## Sc2YInO6 (#146)
GLLB-SC results
remark: doubtful
direction-averaged hole mass m_h (harmonic mean): 2.385 m₀

## Cs2FeCdSi6N6 (#225)
PBE results
direction-averaged hole mass m_h (harmonic mean): 0.893 m₀